First-principles data

| Crystal | Space group | System | experimental value | Theory | Computed electronic band gap [eV] |
|---|---|---|---|---|---|
| 3R-AgInO2 | - | uniaxial strain ε = -1.2% along [1-100] | unstrained AgInO2 (α, delafossite, R-3m): band gap = 1.92 eV | DFT (PBEsol) | 0.2 |
| L12 Pd3Sn | - | +1.5% biaxial strain in (111), no Poisson relaxation | - | r²SCAN+SOC | 0.0 |
| Sr2YSbO6 | C2/m | - | - | DD-RSH-CAM+SOC | 7.4 |
| ZrAgGa2 | No. 123 | under 1.5 GPa | - | hybrid DFT (HSE06) | 0.0 |